Calculated properties

## Cs2CaI4 (space group I4/mmm), (100) surface, 12.1 Å film
HSE06 results
ionization energy: 6.18 eV

## Br1 I2 La1 (space group Cmcm), two-dimensional crystal, 2 layers thick
r2SCAN+D3(BJ) results
ionization energy: 6.54 eV

## indium diiodide (InI2), slab cut parallel to the (001) plane, about 11 Å thick, with bromine in place of the outermost iodine
r²SCAN results
ionization energy: 6.39 eV

## Cd4ZnSe5 (space group R3m), (11-20) surface, 4.2 Å film
r2SCAN+D3(BJ) results
ionization energy: 6.02 eV

## KCl3 (space group P-1), (001) surface, 22.8 Å film
HSEsol results
ionization energy: 7.85 eV

## Ga3 In1 S1 Se3, neutral Ga on the In site in a sheet, 32-atom supercell
HSEsol results
ionization energy: 6.43 eV

## fluorite calcium fluoride (311) surface, 21.2 Å thick film
HISS results
ionization energy: 9.67 eV
experiment: CaF2 (Fm-3m): ionisation energy 11.96 eV (printed as work function, Fermi energy plus half the gap)

## zirconium tetrafluoride (ZrF4), two-dimensional crystal
HSEsol results
ionization energy: 11.55 eV

## Se2 Te1, two-dimensional crystal
r²SCAN results
ionization energy: 5.52 eV

## F6 K2 Na1 Sc1, slab cut parallel to the (100) plane, about 12 Å thick, with hydrogen in place of the outermost fluorine
HSE06 results
ionization energy: 5.47 eV

## Hg1 K1 Se1 (001) surface (space group C2/m), 21.7 Å thick film
WC results
ionization energy: 3.29 eV

## Al2 Ga3 In1 N6 (100) surface (space group C2), 14.4 Å thick film
LDA results
ionization energy: 5.97 eV

## Sr2AuSb (space group Fm-3m), (110) surface, 11.0 Å film
PBEsol results
ionization energy: 3.15 eV

## Ag1 C2 Rb1 (110) surface (space group P4/mmm), 12.6 Å thick film
HSE06 results
ionization energy: 5.68 eV

## Cl3 Co1 K1 (10-10) surface (space group P63/mmc), 11.8 Å thick film
r²SCAN results
ionization energy: 5.45 eV

## PtTe2, sheet
WC results
ionization energy: 4.72 eV